crystal	space group	case	method	remark	specific surface energy [J/m2]
Tl2CdGeS4(100) surface	I-42m	3.8 Å film	DFT-PBEsol	-	0.25
BaAuGe(11-20) surface	P-6m2	6.7 Å film	DFT-PBEsol	-	0.78
SrPtIn(001) surface	P213	3.5 Å film	r2SCAN+SOC	doubtful: it includes the strain energy of another functional's geometry	0.82
WNi2(10-10) surface	P6/mmm	3.5 Å film	DFT-PBEsol	-	3.16
TiMo4(0001) surface	R-3m	4.5 Å film	DFT-r2SCAN	-	3.01
TmHg(110) surface	Pm-3m	7.8 Å film	SevenNet-0 (machine-learned potential)	-	0.67
FeCo3(11-20) surface	R-3m	3.7 Å film	HISS	doubtful: it includes the strain energy of another functional's geometry	2.00
Zr2NiCu(001) surface	P21/m	17.8 Å film	DFT-r2SCAN	-	2.09
CaRuCoSi2(100) surface	I-4m2	10.0 Å film	WC	doubtful: it includes the strain energy of another functional's geometry	2.16
AgCu(110) surface	P4/mmm	8.2 Å film	EAM (force field)	-	1.21
Ca2MgNi2(100) surface	Immm	12.4 Å film	DFT-HSE06	doubtful: it includes the strain energy of another functional's geometry	0.89
Pt4Ni3Ga(100) surface	I4/mmm	9.6 Å film	DFT-r2SCAN	doubtful	2.05
LiSeAsS(010) surface	Cm	10.6 Å film	optB88-vdW	doubtful: it includes the strain energy of another functional's geometry	0.34
La2Ni4P3	I-4m2	(100) surface, 5.9 Å film	DFT-HSE06	doubtful: it includes the strain energy of another functional's geometry	1.53
IrB2	Pmmn	(100) surface, 4.7 Å film	PET-OMat-S (machine-learned potential)	-	1.95
SrPtAgGa2(100) surface	P4/nmm	4.4 Å film	r2SCAN+SOC	doubtful: it includes the strain energy of another functional's geometry	0.94